Simulation summary

| crystal | system | theory | remark | result |
|---|---|---|---|---|
| oxygen vacancy with incorporated sulfur near the interface between amorphous SiO2 and the amorphous InGaZnO4 beneath it | in the amorphous InGaZnO4, 3.3 Å away from interface 1 | DFT (r2SCAN) | one site in one model; includes a wider rearrangement of the stack; not checked against measurements | binding energy Eb referenced to an isolated S atom, positive for a bound state, with the defect charge unchanged at +1 2.76 eV; binding energy Eb referenced to an isolated S atom, positive for a bound state, with the defect charge unchanged at 0 3.44 eV |
| As dangling bond backed by one each of As, Ga and In, with an S atom added, near the interface of Al2O3 on As-terminated In0.5Ga0.5As(001) | at a depth of 0.9 Å in In0.5Ga0.5As, measured from interface 1 between its upper As-terminated (001) face and Al2O3 | HISS | one site in one model; the site was built around H, so may be tight; a lower structure may be missing; the passivant also bonds to other atoms; not checked against measurements | binding energy Eb referenced to an isolated S atom, positive for a bound state, with the defect charge unchanged at -1 3.79 eV; binding energy relative to an isolated S atom with the Fermi level at midgap of In0.5Ga0.5As (positive = bound) 3.79 eV; E_bind(S) (isolated-atom reference, exothermic positive, EF = E_CBM of In0.5Ga0.5As) 3.79 eV |